Simulation summary

Calculations on Ta3Mn2 (P4/mmm) with DFT (r2SCAN) yield a ⟨V_Bader⟩(Ta) of 15.6 Å3 and a ⟨V_Bader⟩(Mn) of 13.9 Å3.
With DFT (r2SCAN), we obtain for La5CoIn (P4/mmm) a ⟨V_Bader⟩(La) of 28.7 Å3, a ⟨V_Bader⟩(Co) of 27.1 Å3 and a ⟨V_Bader⟩(In) of 42.2 Å3.
With DFT (r2SCAN), we obtain for Na6HgCl8 (No. 225) a ⟨V_Bader⟩(Na) of 9.2 Å3, a ⟨V_Bader⟩(Hg) of 19.7 Å3 and a ⟨V_Bader⟩(Cl) of 34.4 Å3.
With r²SCAN+rVV10, we obtain for RbKAu2Te2 (P-3m1) a ⟨V_Bader⟩(Rb) of 27.7 Å3, a ⟨V_Bader⟩(K) of 20.9 Å3, a ⟨V_Bader⟩(Au) of 31.9 Å3 and a ⟨V_Bader⟩(Te) of 38.4 Å3.
With DFT (r2SCAN), we obtain for Ce7Rh3 (No. 186) a ⟨V_Bader⟩(Ce) of 26.6 Å3 and a ⟨V_Bader⟩(Rh) of 27.7 Å3.
With r²SCAN+U, we obtain for Na4LiCoF8 (No. 65) a ⟨V_Bader⟩(Na) of 8.2 Å3, a ⟨V_Bader⟩(Li) of 3.1 Å3, a ⟨V_Bader⟩(Co) of 7.2 Å3 and a ⟨V_Bader⟩(F) of 16.4 Å3.
Calculations on CaY3Mn4O12 (No. 6) with r²SCAN+U yield a ⟨V_Bader⟩(Ca) of 11.2 Å3, a ⟨V_Bader⟩(Y) of 12.0 Å3, a ⟨V_Bader⟩(Mn) of 7.3 Å3 and a ⟨V_Bader⟩(O) of 12.1 Å3.
Calculations on Pd6CuGa2 (No. 136) with DFT (r2SCAN) yield a ⟨V_Bader⟩(Pd) of 15.8 Å3, a ⟨V_Bader⟩(Cu) of 10.5 Å3 and a ⟨V_Bader⟩(Ga) of 11.6 Å3.